First-principles data

PdWP2 (#194), Bi atom occupying a P lattice site, 1 of 16 replaced; PET-MAD-S 1.6 (machine-learned potential); substitution energy: 2.38 eV
Mg2CuGa8 (#65), In atom occupying a Ga lattice site (site 1 of 3), 1 of 24 replaced; LDA; density of states within about 0.4 eV of the Fermi level: 0.369 states/eV per atom